Calculated properties

Q: What does PBE give for Te2SeO9 (space group P-3m1) (at 12 GPa) (remark: doubtful)?
A: The density of electronic states g(E) within roughly 0.4 eV on either side of the Fermi level is 0.257 states/eV per atom.

Q: What does RPBE give for NbTiSr2O6 (space group #123) (-1% (001) biaxial strain)?
A: The theoretical energy band gap is 0.00 eV.

Task: estimate the GLLB-SC result for Zn3S2Se (space group I-4m2) (-1% biaxial strain in the (001) plane).
Answer: reciprocal of the direction-averaged inverse hole effective mass 0.373 m_0

Task: estimate the PBE+U result for MnBa2F6 (space group #64).
Answer: magnetic moment 0.00 Bohr magnetons per atom